{"formula": "K2CdGeS4", "sg": "I-4", "xc": "DFT (r2SCAN)", "orientationally averaged effective hole mass (harmonic average) [m_0]": 1.006}
{"formula": "monoclinic ordered LiTe₀.₅S₁.₅", "sg": "Cc", "xc": "mBEEF", "remark": "doubtful", "orientationally averaged effective hole mass (harmonic average) [m_0]": 0.660}
{"formula": "Al3Sb2As", "sg": "Cm", "xc": "optPBE-vdW", "orientationally averaged effective hole mass (harmonic average) [m_0]": 0.206}
{"formula": "cubic perovskite cesium cadmium trichloride", "xc": "DFT (PBEsol)", "remark": "doubtful", "orientationally averaged effective hole mass (harmonic average) [m_0]": 0.560}
{"formula": "Ba4ZnCdAs4", "sg": "Cm", "xc": "DFT (r2SCAN)", "remark": "doubtful: this method may have relaxed the cell to another structure than the given one", "orientationally averaged effective hole mass (harmonic average) [m_0]": 0.280}
{"formula": "tetragonal CuY₃N₂S₂", "sg": "P-4m2", "xc": "mTASK", "orientationally averaged effective hole mass (harmonic average) [m_0]": 1.150}
{"formula": "triclinic YAlIn₂F₈", "sg": "P-1", "xc": "r2SCAN+rVV10", "remark": "doubtful", "orientationally averaged effective hole mass (harmonic average) [m_0]": 0.987}
{"formula": "tetragonal SrPbWMoO₈", "sg": "I-4", "xc": "DFT-LDA", "orientationally averaged effective hole mass (harmonic average) [m_0]": 2.375}
{"formula": "trigonal Ca₂MgTe₃", "sg": "P-3m1", "xc": "vdW-DF3-opt2", "orientationally averaged effective hole mass (harmonic average) [m_0]": 0.342, "Hill-averaged shear modulus GH [GPa]": 26.28, "Hill-averaged Young's modulus [GPa]": 65.42, "stiffness matrix element C11 [GPa]": 74.87, "stiffness matrix element C12 [GPa]": 24.60}
{"formula": "rhombohedral Bi₂CrAlO₆", "sg": "R3", "xc": "DFT (r2SCAN)", "orientationally averaged effective hole mass (harmonic average) [m_0]": 1.920, "highest spin magnetic moment among all atomic sites [μ_B]": 2.532}
{"formula": "orthorhombic AuSbS₂", "sg": "Pnma", "xc": "r2SCAN+D3(BJ)", "orientationally averaged effective hole mass (harmonic average) [m_0]": 0.650}
{"formula": "trigonal BaMg₂S₃", "sg": "P-3m1", "xc": "DFT-LDA", "orientationally averaged effective hole mass (harmonic average) [m_0]": 0.429}
{"formula": "orthorhombic Cs₂Li₄BiSb", "sg": "Pmm2", "xc": "r2SCAN+D3(BJ)", "remark": "doubtful", "orientationally averaged effective hole mass (harmonic average) [m_0]": 0.347}
{"formula": "tetragonal AgBiF₄", "sg": "I4₁/amd", "xc": "MGGAC", "remark": "doubtful", "orientationally averaged effective hole mass (harmonic average) [m_0]": 7.649}
{"formula": "tetragonal In₄GaAl₃P₈", "sg": "P-4m2", "xc": "DFT (r2SCAN)", "orientationally averaged effective hole mass (harmonic average) [m_0]": 0.268}
{"formula": "monoclinic GaAl₄As₂N₃", "sg": "C2", "xc": "DFT-LDA", "orientationally averaged effective hole mass (harmonic average) [m_0]": 1.054}
{"formula": "Cd3Mg2S4Se", "sg": "R3m", "xc": "mBJ", "orientationally averaged effective hole mass (harmonic average) [m_0]": 0.614}
{"formula": "trigonal K₂Sn₂PSb", "sg": "P3m1", "xc": "DFT-LDA", "orientationally averaged effective hole mass (harmonic average) [m_0]": 0.250}
{"formula": "cubic LiYC", "sg": "F-43m", "xc": "DFT (PBEsol)", "orientationally averaged effective hole mass (harmonic average) [m_0]": 0.919, "Hill-averaged shear modulus GH [GPa]": 42.55, "Hill-averaged Young's modulus [GPa]": 111.0, "stiffness matrix element C11 [GPa]": 212.8, "stiffness matrix element C12 [GPa]": 35.59}
{"formula": "trigonal Hf₂CN₄", "sg": "P-3m1", "xc": "DFT-LDA", "orientationally averaged effective hole mass (harmonic average) [m_0]": 1.559}
{"formula": "tetragonal Ga₂AlP₂N", "sg": "I-4m2", "xc": "DFT (PBEsol)", "orientationally averaged effective hole mass (harmonic average) [m_0]": 0.259, "Hill-averaged shear modulus GH [GPa]": 56.14, "Hill-averaged Young's modulus [GPa]": 143.0, "stiffness matrix element C11 [GPa]": 194.9, "stiffness matrix element C12 [GPa]": 43.43}
{"formula": "Cd4ZnSeTe4", "sg": "R3m", "xc": "DFT (PBEsol)", "orientationally averaged effective hole mass (harmonic average) [m_0]": 0.137, "Hill-averaged shear modulus GH [GPa]": 15.60, "Hill-averaged Young's modulus [GPa]": 41.87, "stiffness matrix element C11 [GPa]": 68.32, "stiffness matrix element C12 [GPa]": 32.91}
{"formula": "cubic Pb₆HfO₈", "sg": "Fm-3m", "xc": "DFT (r2SCAN)", "remark": "doubtful", "orientationally averaged effective hole mass (harmonic average) [m_0]": 0.389}
{"formula": "monoclinic Mg₂CdZnSe₂S₂", "sg": "C2", "xc": "DFT (r2SCAN)", "orientationally averaged effective hole mass (harmonic average) [m_0]": 0.484, "frequency of the highest optical mode at Γ in the computed cell [cm-1]": 342.4, "mixing enthalpy with respect to I-42m Mg₂CdZnSe₄ and I-42m Mg₂CdZnS₄ [meV atom⁻¹]": 3.851}
{"formula": "BaCa8As5P", "sg": "P1", "xc": "DFT (r2SCAN)", "orientationally averaged effective hole mass (harmonic average) [m_0]": 0.627, "Hill-averaged shear modulus GH [GPa]": 21.23, "Hill-averaged Young's modulus [GPa]": 54.11, "frequency of the highest optical mode at Γ in the computed cell [cm-1]": 274.2, "mixing enthalpy with respect to R-3 BaCa₈As₆ and R-3 BaCa₈P₆ [meV atom⁻¹]": 0.950, "polycrystalline Poisson's ratio ν (Hill average)": 0.275}
{"formula": "CsK3AuCl3", "sg": "Pm-3m", "xc": "DFT (PBEsol)", "remark": "doubtful", "orientationally averaged effective hole mass (harmonic average) [m_0]": 6.299}
{"formula": "monoclinic ordered CaI₁.₂₅Cl₀.₇₅", "sg": "Cm", "xc": "rVV10", "orientationally averaged effective hole mass (harmonic average) [m_0]": 0.889, "Hill-averaged shear modulus GH [GPa]": 7.05, "Hill-averaged Young's modulus [GPa]": 18.40, "frequency of the highest optical mode at Γ in the computed cell [cm-1]": 245.2, "mixing enthalpy with respect to R-3m CaI₂ and R-3m CaCl₂ [meV atom⁻¹]": 17.08, "polycrystalline Poisson's ratio ν (Hill average)": 0.305}
{"formula": "CsRbF2", "sg": "P4/mmm", "xc": "DFT (PBEsol)", "remark": "doubtful", "orientationally averaged effective hole mass (harmonic average) [m_0]": 2.168}
{"formula": "monoclinic CdZn₂SeTe₂", "sg": "P2", "xc": "DFT (PBEsol)", "remark": "doubtful: the gap is so narrow that the bands may be inverted", "orientationally averaged effective hole mass (harmonic average) [m_0]": 0.311}
{"formula": "tetragonal InGa₄P₂As₃", "sg": "I-4m2", "xc": "DFT (PBEsol)", "orientationally averaged effective hole mass (harmonic average) [m_0]": 0.102}
{"formula": "Rb2AuBr", "sg": "R-3m", "xc": "DFT (r2SCAN)", "orientationally averaged effective hole mass (harmonic average) [m_0]": 3.265}
{"formula": "hexagonal LiBa₂AgAs₂", "sg": "P-6m2", "xc": "mTASK", "orientationally averaged effective hole mass (harmonic average) [m_0]": 0.163}